DFT results

With DFT-r2SCAN, we obtain for Ba2(AsO4)F (space group Pbcm) a formation energy from the elements of -2.82 eV atom⁻¹.

With r2SCAN+rVV10, we obtain for YInHfTe5 (space group P1, no. 1) a formation energy from the elements of -0.98 eV atom⁻¹.

With DFT-HSE06, we obtain for Na7VO6 (space group P2_13, no. 198) a calculated bandgap energy of 3.57 eV.

With r2SCAN+rVV10, we obtain for ScAlNb2Te6 (space group P-3m1) a formation energy from the elements of -0.59 eV atom⁻¹.

Calculations on C21N (space group P-1, no. 2) with r2SCAN+rVV10 yield a V/N of 8.6 A^3/atom.

With r2SCAN+U+rVV10, we obtain for FeZrF7 (space group P2_1, no. 4) a density of 4.08 g cm⁻³ and an energy relative to competing phases of 22 meV atom⁻¹.

Calculations on CuFeInO4 (space group P2/m) (element: Fe) with PBEsol+U+V yield an average Hubbard interaction ⟨U⟩ by the linear-response (LR) method of 6.06 eV, a metal–ligand Hubbard ⟨V⟩ (LR) of 1.12 eV and a d character of the VBM (PBEsol+U+V) of 16 %.

With DFT-r2SCAN, we obtain for Cu2IrO5 (space group P-1, no. 2) a density of 7.90 g cm⁻³, an energy relative to competing phases of 90 meV atom⁻¹, a cohesive energy of the solid of 4.31 eV atom⁻¹ and a total DOS at the Fermi energy of 0.27 per eV per atom.

With DFT-r2SCAN, we obtain for SrMnGe (space group P4/nmm, no. 129) a density of 4.75 g cm⁻³, an energy relative to competing phases of 83 meV atom⁻¹, a cohesive energy of the solid of 3.46 eV atom⁻¹ and a total DOS at the Fermi energy of 0.15 per eV per atom.

With DFT-r2SCAN, we obtain for In2RuO6 (space group P2/c, no. 13) a calculated bandgap energy of 0.31 eV.

With DFT-r2SCAN, we obtain for TaGe9 (space group Cmcm, no. 63) a net spin moment of 0.00 Bohr magnetons per atom.

Calculations on Cr3Ni3Pd (space group Cm, no. 8) with DFT-r2SCAN yield a maximum atomic magnetic moment μ_max of 2.91 Bohr magnetons, a magnetization of 0.00 T, an abs(P(EF)) of 0.00 % and a min(E_non-FM) − EFM of -323 meV per magnetic atom.